Simulation summary

[r²SCAN+rVV10] Cs2Se3 (Cmc21): vibrational free energy at 50 K = 15 meV/atom, vibrational free energy at 100 K = 5 meV/atom, vibrational free energy at 200 K = -30 meV/atom, vibrational free energy at 298 K = -77 meV/atom, vibrational free energy at 600 K = -266 meV/atom, vibrational free energy at 1000 K = -575 meV/atom
[r2SCAN] Ca2IrPdZn (Imm2): temperature coefficient of resistance (TCR) at 300 K = 0.35 % per K, 77 K resistivity = 2.7 uOhm cm, 8 nm wire resistivity at 300 K along the best of three axes = 27 uOhm cm, current-weighted electron mean free path at 300 K = 14 nm, Drude scattering time τ at 300 K = 19 fs, electronic thermal conductivity from the Wiedemann–Franz law at 300 K = 53 W m⁻¹ K⁻¹
[r²SCAN+U] Fe2Sr3O5 (Cmmm): net magnetic moment μ = 0.00 Bohr magnetons per atom
[r2SCAN] IrRhBaO6 (P312) (remark: without LO-TO splitting): highest optical phonon frequency at Γ = 694 cm-1